- Ti₂InN (P6₃/mmc), (0001) surface plane, slab: large: RPBE RPBE-calculated adsorption energy E_ads for CO -2.39 eV
- Ta4GaSiB4 (P2/c), (010) surface, slab: large: RPBE RPBE-calculated adsorption energy E_ads for CO -0.42 eV
- WAl₃ (C2/m), (001) surface plane, slab: large: RPBE RPBE-calculated adsorption energy E_ads for CO -0.72 eV
- CeMo6Se6S2 (R-3), (11-20) surface: RPBE (remark: relaxed again to a volume 9% larger than its try's) RPBE-calculated adsorption energy E_ads for CO -1.04 eV
- Pd₈AlGe₂ (Immm), (123) surface plane: RPBE RPBE-calculated adsorption energy E_ads for CO -1.29 eV
- Pd₇B₄ (P2₁/c), (100) surface plane, slab: large: RPBE RPBE-calculated adsorption energy E_ads for CO -0.95 eV
- NiSiP (F-43m), (111) surface plane: RPBE RPBE-calculated adsorption energy E_ads for CO -0.13 eV
- Fe₃Rh (P4/nmm), (001) surface plane, slab: large: RPBE RPBE-calculated adsorption energy E_ads for CO -1.48 eV